Calculated properties

Formula  Symmetry  System  Method  Remark  Result
Nb₃MoS₇Se  No. 160  neutral sulfur vacancy defect (Vac_S) (site 4 of 7), 36-atom simulation cell  rVV10  -  electronic DOS in a window of about ±0.4 eV centered on the Fermi energy 0.541 states/eV per atom
RuAl₆  No. 63  cobalt at the ruthenium position (Co_Ru), 1-in-4 replacement  r²SCAN  -  electronic DOS in a window of about ±0.4 eV centered on the Fermi energy 0.284 states/eV per atom
MnFe2Al  I4/mmm  Ni substituting for Fe, 1 in 16  GGA-PBEsol  doubtful: the moment doesn't fit the electron count, so bands are partly filled on this k-mesh  cell spin magnetic moment 0.950 μB; maximum site-projected spin moment 2.312 μB
SnS₂  No. 166  chromium at the tin position (Cr_Sn) (site 1 of 2), 1-in-12 replacement  r2SCAN+rVV10  -  substitution energy -0.07 eV